r2SCAN+rVV10 predicts that Al3O3(BO3) (P-3, #147) has a rigidity modulus of 52.6 GPa and a modulus of elasticity of 136 GPa. r²SCAN predicts that La2MgBi4 (P-4m2) has a rigidity modulus of 26 GPa and a modulus of elasticity of 65 GPa. r²SCAN gives GdZn (Pm-3m) a rigidity modulus of 32 GPa and a modulus of elasticity of 82 GPa. r²SCAN predicts that Rb3KBr4 (Pm-3m) has a rigidity modulus of 7 GPa and a modulus of elasticity of 19 GPa. r²SCAN gives GdPt2 (Fd-3m, #227) a rigidity modulus of 77.9 GPa and a modulus of elasticity of 203 GPa. r2SCAN+rVV10 predicts that KNaBiAs (P21/c) has a rigidity modulus of 9 GPa and a modulus of elasticity of 23 GPa. r2SCAN+U gives VO2F (P3_2, #145) a rigidity modulus of 47.8 GPa and a modulus of elasticity of 120 GPa. r²SCAN predicts that Eu2ZnSi3 (P6/mmm, #191) has a rigidity modulus of 55.3 GPa and a modulus of elasticity of 131 GPa. r²SCAN predicts that Ba2GdTaO6 (Fm-3m, #225) has a rigidity modulus of 80 GPa and a modulus of elasticity of 204 GPa. r2SCAN+rVV10 predicts that Rb2Pb2O3 (I2_13, #199) has a rigidity modulus of 14 GPa and a modulus of elasticity of 35 GPa. r²SCAN predicts that LiCaAlF6 (P-31c, #163) has a rigidity modulus of 39 GPa and a modulus of elasticity of 100 GPa. In experiments on LiCaAlF6 (P-31c), the Young's modulus is 96 GPa (trigonal, 300 K). r²SCAN predicts that Li2AuBi (P-3m1, #164) has a rigidity modulus of 12 GPa and a modulus of elasticity of 32 GPa.